DFT results

β-GaS (P63/mmc), +3% uniaxial strain along [11-20] by rVV10 → strain energy per atom 5.568 meV per atom, tension-positive uniaxial stress 2.592 GPa
magnesium zinc oxide (Mg₆ZnO₇) (I4/mmm), (110) biaxial strain, ε = +1.6% by rigid-ion Morse (force field) → strain energy per atom 4.594 meV per atom, average in-plane normal stress (+ tensile, − compressive) 4.663 GPa
ordered GaP₀.₈Sb₀.₂ (Imm2), (100) biaxial strain, ε = +1% by LDA → strain energy per atom 2.303 meV per atom, average in-plane normal stress (+ tensile, − compressive) 1.739 GPa
Ba₃Sb₂O₈ (R-3m), (0001) biaxial strain, ε = +2.4% by PET-OMat-S (machine-learned potential) → strain energy per atom 5.647 meV per atom, average in-plane normal stress (+ tensile, − compressive) 1.965 GPa
PbSnGe₄S₂Te₄ (Cm), (001) in-plane biaxial strain of +3%, no out-of-plane cell relaxation by GGA-PBEsol → strain energy per atom 12.79 meV per atom, average in-plane normal stress (+ tensile, − compressive) 2.437 GPa
yttrium germanide (YGe₃) (Cmcm), (010) biaxial strain, ε = +1.6% by MACE-MPA-0 (machine-learned potential) → strain energy per atom 4.800 meV per atom, average in-plane normal stress (+ tensile, − compressive) 2.224 GPa
ordered In₀.₅Ga₀.₅P₀.₂₅Sb₀.₇₅ (P3m1), uniaxial ε_[0001] = +1.6%, ε⊥ = 0 by GGA-PBEsol → strain energy per atom 2.451 meV per atom, tension-positive uniaxial stress 1.644 GPa
1T-HfSe₂, +1.6% uniaxial strain parallel to [1-100] by vdW-DF3-opt1 → strain energy per atom 2.173 meV per atom, tension-positive uniaxial stress 1.784 GPa
AlGaNP (R3m), (0001) biaxial strain, ε = -1% by MACE-MPA-0 (machine-learned potential) → strain energy per atom 1.791 meV per atom, average in-plane normal stress (+ tensile, − compressive) -1.820 GPa
GaIn₅As₂Sb₄ (C2), (001) biaxial strain, ε = +4.5% by SOGGA → strain energy per atom 28.82 meV per atom, average in-plane normal stress (+ tensile, − compressive) 3.082 GPa
GaAl4P5 (I-4), -0.8% biaxial strain in the (001) plane by BEEF-vdW → strain energy per atom 1.144 meV per atom, average in-plane normal stress (+ tensile, − compressive) -1.078 GPa
ordered In₀.₃₇₅Ga₀.₆₂₅P₀.₂₅As₀.₇₅ (R3m), +2.4% [1-100]/[0001] shear strain by r²SCAN → strain energy per atom 1.468 meV per atom, shear stress τ 0.804 GPa
Pb2SnSTe2 (P3m1), -1.6% biaxial strain in the (0001) plane by vdW-DF3-opt2 → strain energy per atom 3.508 meV per atom, average in-plane normal stress (+ tensile, − compressive) -1.116 GPa
chalcopyrite BeGeN₂, (100) biaxial strain, ε = +1.6% by LDA → strain energy per atom 4.879 meV per atom, average in-plane normal stress (+ tensile, − compressive) 5.369 GPa
MnIr₂ intermetallic (Cmmm), uniaxial ε_[010] = +3.6%, ε⊥ = 0 by GGA-PBEsol (remark: doubtful: two programs disagree under PBEsol) → strain energy per atom 16.37 meV per atom, tension-positive uniaxial stress 12.13 GPa
ordered Mg₀.₅Zn₀.₅S (I-42d), +3% uniaxial strain parallel to [110] by PET-OMat-S (machine-learned potential) → strain energy per atom 3.865 meV per atom, tension-positive uniaxial stress 1.902 GPa
ordered Sr₀.₂₅Ca₀.₇₅Te₀.₅S₀.₅ (Cmmm), (001) biaxial strain, ε = -0.75% by r²SCAN → strain energy per atom 0.989 meV per atom, average in-plane normal stress (+ tensile, − compressive) -0.732 GPa
ordered Mg₀.₇₅Zn₀.₂₅O (P4/mmm), -4.5% uniaxial strain parallel to [100] by GGA-PBEsol → strain energy per atom 19.19 meV per atom, tension-positive uniaxial stress -14.49 GPa
tetragonal PbBaO₃ (I4/mcm), (100) in-plane biaxial strain of +2%, no out-of-plane cell relaxation by optPBE-vdW → strain energy per atom 8.258 meV per atom, average in-plane normal stress (+ tensile, − compressive) 4.138 GPa
CdSe (R3m), -3% uniaxial strain along [1-100], other dimensions held by GGA-PBEsol → strain energy per atom 5.885 meV per atom, tension-positive uniaxial stress -2.248 GPa
Ta3Nb4 (I4/mmm), -2.4% biaxial strain in the (001) plane, other dimensions held by PET-OMAD-S (machine-learned potential) → strain energy per atom 21.85 meV per atom, average in-plane normal stress (+ tensile, − compressive) -8.778 GPa
ZrPdSn intermetallic (F-43m), (111) biaxial strain, ε = +2% by optB88-vdW → strain energy per atom 11.19 meV per atom, average in-plane normal stress (+ tensile, − compressive) 4.042 GPa
Mn₅Fe intermetallic (P-62m), +1.12% [11-20]/[1-100] shear strain by MEAM (force field) → strain energy per atom 0.188 meV per atom, shear stress τ 0.440 GPa
AlSiS (R-3m), (0001) biaxial strain, ε = +1.5% by rev-vdW-DF2 → strain energy per atom 4.308 meV per atom, average in-plane normal stress (+ tensile, − compressive) 2.091 GPa